DFT results

| crystal | symmetry | system | method | remark | typical nearest-neighbor distance d(Cl–Cl) [Å] | typical nearest-neighbor distance from Cl to Cu [Å] | typical nearest-neighbor distance d(Cu–Cu) [Å] |
|---|---|---|---|---|---|---|---|
| Cu | Fm-3m | Cl randomly substituted for Cu, defect-to-lattice-site ratio 12.0:100 | GGA-PBEsol | the lattice partly rebuilt itself on relaxing; a cell changed shape, which a film might not allow | 3.11 | 2.29 | 2.43 |